DFT results

Task: estimate the HSEsol result for At4CdMg (space group I41/a) (remark: doubtful: it includes the strain energy of another functional's geometry).
Answer: energy relative to the composition-weighted average of MgAt2 and CdAt2 in their P42/nmc forms 0.552 meV per atom